transition-state theory on r2SCAN+rVV10 (no better than guessing on published processes) run on bare C54-TiSi2(001) substrate against an amorphous HfO2 substrate with 6.7 × 10¹⁴ OH/cm², initial uptake of tetrakis(dimethylamido)hafnium after the inhibitor 3-hexyne (100 Pa; a full layer wherever it stays), precursor gas at 10 Pa (remark: this method missed its lab check on sticking probabilities; first steps on ideal surfaces, not a film's selectivity; one patch of a glass that a learned potential made; the slab has a lower form; this approach missed its lab check on selectivity; uptake on TiSi2(001) is rough) finished: log10 of the uptake rate on TiSi2(001) over that on HfO2 at 150 °C = -24.9, log10 of the uptake rate on TiSi2(001) over that on HfO2 at 250 °C = -22.2, log10 of the uptake rate on TiSi2(001) over that on HfO2 at 350 °C = -20.4